DFT results

- polar orthorhombic (Pca21) HfO2, (001) film at 0% biaxial strain, uniform polarization reversal through the tetragonal structure: r2SCAN+rVV10 mean travel of the anions relative to the cations 0.573 Å, effective charge of an anion over its travel -1.95 e